DFT results

1. monoclinic HfO2 in P2_1/c, #14, vacant O site, on the O site with 4 Hf neighbours at a mean 2.20 Å, net spin 1 μB at charge -1 and 2 μB at charge -2: HISS (remark: the spin is unsure; such values missed their lab check) vertical defect-to-conduction-band transition energy, initial charge -2 0.95 eV